First-principles data

Task: estimate the LAK on r2SCAN geometries result for a Zn atom (bonded to 4 O at 1.90 to 2.06 Å) in underdense amorphous InGaZnO4 of density 4.75 g/cm³ (no defects, quench #4) (remark: such values missed their lab check; a learned potential made the glass).
Answer: quadrupole coupling C_Q of ⁶⁷Zn 35.9 MHz